Calculations on the reaction C8H11O2Si* + H* → C6H6 + C2H6O2Si* at a full inhibitor layer of trimethoxy(phenyl)silane (bound by SiPh(OMe)3 + H* → SiC8H11O2* + CH4O; 2.5 per nm²) on OH-terminated amorphous HfO2 (6.7 OH nm⁻²) (surface cell area 1.19 nm²) with r2SCAN+rVV10 (remark: this method missed its lab check on layers' densities and losses; one patch of a glass that a learned potential made; other bonds change too) yield a barrier height of 1.74 eV, an E_rxn, adsorbed final state of -0.40 eV, an energy of reaction to the separated products of -0.08 eV and a byproduct desorption energy, E_des of 0.32 eV.